First-principles data

At the r2SCAN+rVV10 level, NaAuI2 [P-42m] shows a magnetic moment of 0.00 μ_B/atom.